amorphous InZnO_x (In/Zn = 5/1), O atom (bonded to 4 In at 2.14 to 2.22 Å) (the higher in coupling of 2 such), defect-free, quenched sample 3 by HSE06 on r2SCAN geometries (remark: such values missed their lab check; a learned potential made the glass) => NQCC C_Q for ¹⁷O 1.97 MHz
amorphous GaZnO_x (Ga/Zn = 1/1), O atom (bonded to 2 Ga and 1 Zn; 3.44 Å from the defect) at an O vacancy with one H 3.9 Å away (charge -1; as H on metal; the missing O was bonded to 3 Ga; the metals nearest to the vacant site are Ga at 1.3 Å, Ga at 1.5 Å, Zn at 1.8 Å, Zn at 3.2 Å and Zn at 3.3 Å) by r2SCAN meta-GGA (remark: such values missed their lab check; a learned potential made the glass; metals trap two of the electrons) => NQCC C_Q for ¹⁷O 3.94 MHz, asymmetry η_Q of the quadrupole coupling tensor 0.21
amorphous In-Ga oxide (In:Ga = 1:5), O atom (bonded to 2 In and 1 Ga; 3.85 Å from the defect) at an O vacancy (charge 0; the missing O was bonded to 2 In and 2 Ga; nearest metals Ga at 1.0 Å, Ga at 2.2 Å, In at 2.2 Å, In at 2.8 Å and Ga at 3.2 Å) by LAK on r2SCAN geometries (remark: such values missed their lab check; a learned potential made the glass) => NQCC C_Q for ¹⁷O 3.85 MHz
a-In–Ga–Zn–O with cation ratio In:Ga:Zn = 3:2:1, O atom (bonded to 2 In and 2 Ga; 3.59 Å from the defect) at interstitial H (charge +1; as a hydroxyl; nearest metals Ga at 2.5 Å, In at 2.7 Å, Zn at 2.8 Å, Ga at 3.1 Å and In at 3.1 Å) by LAK on r2SCAN geometries (remark: such values missed their lab check; a learned potential made the glass; includes a lasting rearrangement of the glass) => NQCC C_Q for ¹⁷O 3.30 MHz
amorphous In-Ga oxide (In:Ga = 2:1), O atom (bonded to 2 In and 2 Ga; 3.07 Å from the defect) at an O vacancy (charge 0; the missing O was bonded to 4 In; nearest metals In at 1.8 Å, In at 2.1 Å, In at 2.3 Å, In at 2.7 Å and Ga at 3.7 Å) by HSE06 on r2SCAN geometries (remark: such values missed their lab check; a learned potential made the glass) => NQCC C_Q for ¹⁷O 3.37 MHz
amorphous InGaZnO4 (cooled at 3 K/ps), O atom (bonded to 2 In and 1 Zn; 3.64 Å from the defect) at an O vacancy with one H 2.3 Å away (charge -1; as H on metal; the missing O was bonded to 2 In and 1 Ga; the metals nearest to the vacant site are Ga at 1.4 Å, In at 1.8 Å, In at 2.2 Å, Ga at 3.3 Å and Zn at 3.5 Å) by HSE06 on r2SCAN geometries (remark: such values missed their lab check; a learned potential made the glass; metals trap two of the electrons, and in HSE06 such forms are almost never as stable as charge +1) => NQCC C_Q for ¹⁷O 4.57 MHz
amorphous GaZnO_x (Ga/Zn = 1/2), O atom (bonded to 1 Ga and 2 Zn; 2.99 Å from the defect) at an O vacancy with one H 3.9 Å away (charge -1; as H on metal; the missing O was bonded to 1 Ga and 3 Zn; the metals nearest to the vacant site are Zn at 1.5 Å, Zn at 1.6 Å, Zn at 1.8 Å, Zn at 2.0 Å and Zn at 3.3 Å) by LAK on r2SCAN geometries (remark: such values missed their lab check; a learned potential made the glass; metals trap two of the electrons, and in HSE06 such forms are almost never as stable as charge +1; the sign means little, as η is near 1) => NQCC C_Q for ¹⁷O -3.68 MHz
amorphous InZnO_x (In/Zn = 2/1), O atom (bonded to 3 In and 1 Zn; 3.19 Å from the defect) at an O vacancy (charge 0; the missing O was bonded to 3 In and 1 Zn; nearest metals In at 2.0 Å, In at 2.1 Å, In at 2.5 Å, Zn at 2.8 Å and In at 3.0 Å) by LAK on r2SCAN geometries (remark: such values missed their lab check; a learned potential made the glass; it may ionize in a larger cell) => NQCC C_Q for ¹⁷O 1.68 MHz
a-In–Ga–Zn–O with cation ratio In:Ga:Zn = 2:1:2, O atom (bonded to 2 In and 1 Zn; 3.71 Å from the defect) at two interstitial H from a split H2 (charge 0; as one H on metal and a hydroxyl; the metals nearest to either H are Zn at 1.6 Å, In at 2.7 Å, In at 2.8 Å, Zn at 2.8 Å and In at 3.1 Å) by r2SCAN meta-GGA (remark: such values missed their lab check; a learned potential made the glass; the sign means little, as η is near 1) => NQCC C_Q for ¹⁷O 4.76 MHz, asymmetry η_Q of the quadrupole coupling tensor 0.98
amorphous GaZnO_x (Ga/Zn = 2/1), O atom (bonded to 1 Ga and 2 Zn; 2.79 Å from the defect) at an O vacancy holding one H (charge +1; as H on metal; the missing O was bonded to 2 Ga and 2 Zn; nearest metals Ga at 1.7 Å, Ga at 2.2 Å, Zn at 2.5 Å, Zn at 2.5 Å and Zn at 2.9 Å) by LAK on r2SCAN geometries (remark: such values missed their lab check; a learned potential made the glass) => NQCC C_Q for ¹⁷O 4.96 MHz
amorphous InZnO_x (In/Zn = 1/3), O atom (bonded to 4 Zn; 3.26 Å from the defect) (the lower in coupling of 2 such) at an O vacancy with one H 3.5 Å away (charge -1; as H on metal; the missing O was bonded to 1 In and 3 Zn; the metals nearest to the vacant site are Zn at 1.5 Å, Zn at 2.0 Å, Zn at 2.1 Å, In at 2.1 Å and In at 3.5 Å) by r2SCAN meta-GGA (remark: such values missed their lab check; a learned potential made the glass; it may ionize in a larger cell; metals trap two of the electrons, and in HSE06 such forms are almost never as stable as charge +1) => NQCC C_Q for ¹⁷O -1.80 MHz, asymmetry η_Q of the quadrupole coupling tensor 0.77
a-In–Ga–Zn–O with cation ratio In:Ga:Zn = 10:1:1, O atom (bonded to 4 In; 2.99 Å from the defect) at an O vacancy holding one H (charge +1; as H on metal; the missing O was bonded to 4 In; nearest metals In at 2.1 Å, In at 2.1 Å, In at 2.5 Å, In at 2.9 Å and Zn at 3.7 Å) by LAK on r2SCAN geometries (remark: such values missed their lab check; a learned potential made the glass) => NQCC C_Q for ¹⁷O -1.97 MHz
amorphous InZnO_x (In/Zn = 1/2), O atom (of a hydroxyl; neighbours Zn at 2.00 Å (which has 5 O), In at 2.15 Å (5 O); H at 0.987 Å; 0.99 Å from the defect) at an O vacancy holding two H (charge +2; as one H on metal and a hydroxyl; the missing O was bonded to 2 In and 1 Zn; nearest metals Zn at 1.9 Å, In at 2.0 Å, In at 2.0 Å, In at 3.2 Å and Zn at 3.9 Å) by LAK on r2SCAN geometries (remark: such values missed their lab check; a learned potential made the glass) => NQCC C_Q for ¹⁷O -4.93 MHz, asymmetry η_Q of the quadrupole coupling tensor 0.64
a-In–Ga–Zn–O with cation ratio In:Ga:Zn = 2:1:3, O atom (bonded to 1 In, 1 Ga and 1 Zn at 1.86 to 2.15 Å), defect-free, quenched sample 6 by r2SCAN meta-GGA (remark: such values missed their lab check; a learned potential made the glass) => NQCC C_Q for ¹⁷O 5.09 MHz, asymmetry η_Q of the quadrupole coupling tensor 0.29
amorphous In-Ga oxide (In:Ga = 1:2), O atom (bonded to 2 In and 2 Ga; 3.16 Å from the defect) at an O vacancy (charge 0; the missing O was bonded to 3 Ga; nearest metals Ga at 1.4 Å, Ga at 1.6 Å, Ga at 2.3 Å, In at 3.2 Å and In at 3.7 Å) by HSE06 on r2SCAN geometries (remark: such values missed their lab check; a learned potential made the glass; includes a lasting rearrangement of the glass) => NQCC C_Q for ¹⁷O 3.40 MHz
amorphous GaZnO_x (Ga/Zn = 1/5), O atom (bonded to 4 Zn; 2.45 Å from the defect) at interstitial H (charge -1; as a hydroxyl; nearest metals Zn at 2.3 Å, Zn at 2.3 Å, Ga at 2.4 Å, Zn at 2.4 Å and Zn at 2.6 Å) by HSE06 on r2SCAN geometries (remark: such values missed their lab check; a learned potential made the glass; it may ionize in a larger cell; metals trap two of the electrons, and in HSE06 such forms are almost never as stable as charge +1) => NQCC C_Q for ¹⁷O -1.92 MHz
amorphous Ga2O3, O atom (bonded to 2 Ga; 3.13 Å from the defect) at an O vacancy holding one H (charge -1; as H on metal; the missing O was bonded to 3 Ga; nearest metals Ga at 1.5 Å, Ga at 1.8 Å, Ga at 2.2 Å, Ga at 3.3 Å and Ga at 3.4 Å) by r2SCAN meta-GGA (remark: such values missed their lab check; a learned potential made the glass; metals trap two of the electrons) => NQCC C_Q for ¹⁷O 5.61 MHz, asymmetry η_Q of the quadrupole coupling tensor 0.89
a-In–Ga–Zn–O with cation ratio In:Ga:Zn = 1:3:6, O atom (bonded to 1 Ga and 3 Zn; 3.16 Å from the defect) at interstitial H (charge -1; as a hydroxyl; nearest metals Zn at 2.2 Å, Zn at 2.4 Å, Ga at 2.4 Å, Zn at 2.7 Å and Zn at 2.8 Å) by r2SCAN meta-GGA (remark: such values missed their lab check; a learned potential made the glass; metals trap two of the electrons, and in HSE06 such forms are almost never as stable as charge +1; includes a lasting rearrangement of the glass) => NQCC C_Q for ¹⁷O 3.24 MHz, asymmetry η_Q of the quadrupole coupling tensor 0.78
a-In–Ga–Zn–O with cation ratio In:Ga:Zn = 2:3:1, O atom (bonded to 1 In and 2 Ga; 3.10 Å from the defect) at an O vacancy holding two H (charge +2; as one H on metal and a hydroxyl; the missing O was bonded to 1 In, 2 Ga and 1 Zn; nearest metals Ga at 1.8 Å, Ga at 2.3 Å, In at 2.4 Å, Zn at 2.8 Å and Ga at 3.4 Å) by r2SCAN meta-GGA (remark: such values missed their lab check; a learned potential made the glass) => NQCC C_Q for ¹⁷O 5.09 MHz, asymmetry η_Q of the quadrupole coupling tensor 0.56
amorphous Ga-Zn oxide (Ga:Zn = 5:1), O atom (bonded to 3 Ga at 1.84 to 1.96 Å), defect-free, quenched sample 8 by r2SCAN meta-GGA (remark: such values missed their lab check; a learned potential made the glass) => NQCC C_Q for ¹⁷O 4.85 MHz, asymmetry η_Q of the quadrupole coupling tensor 0.45
a-In–Ga–Zn–O with cation ratio In:Ga:Zn = 1:4:1, O atom (bonded to 2 In, 1 Ga and 1 Zn; 3.52 Å from the defect) at an O vacancy (charge +2; the missing O was bonded to 3 Ga; nearest metals Ga at 2.4 Å, Ga at 2.8 Å, Ga at 2.9 Å, Ga at 3.2 Å and Ga at 3.3 Å) by r2SCAN meta-GGA (remark: such values missed their lab check; a learned potential made the glass; includes a lasting rearrangement of the glass) => NQCC C_Q for ¹⁷O 2.51 MHz, asymmetry η_Q of the quadrupole coupling tensor 0.40
amorphous InGaO_x (In/Ga = 1/1), O atom (bonded to 2 In and 1 Ga at 1.83 to 2.24 Å), defect-free, quenched sample 5 by HSE06 on r2SCAN geometries (remark: such values missed their lab check; a learned potential made the glass) => NQCC C_Q for ¹⁷O 5.73 MHz
amorphous In-Zn oxide (In:Zn = 1:5), O atom (bonded to 4 Zn; 2.59 Å from the defect) at an O vacancy holding one H (charge +1; as H on metal; the missing O was bonded to 4 Zn; nearest metals Zn at 1.9 Å, Zn at 2.0 Å, Zn at 2.2 Å, Zn at 2.3 Å and Zn at 2.7 Å) by LAK on r2SCAN geometries (remark: such values missed their lab check; a learned potential made the glass) => NQCC C_Q for ¹⁷O -2.90 MHz
amorphous InGaO_x (In/Ga = 3/1), O atom (bonded to 4 In; 3.55 Å from the defect) at an O vacancy (charge +2; the missing O was bonded to 3 In and 1 Ga; nearest metals In at 2.0 Å, In at 2.0 Å, Ga at 2.2 Å, In at 2.6 Å and Ga at 3.7 Å) by r2SCAN meta-GGA (remark: such values missed their lab check; a learned potential made the glass) => NQCC C_Q for ¹⁷O -3.40 MHz, asymmetry η_Q of the quadrupole coupling tensor 0.34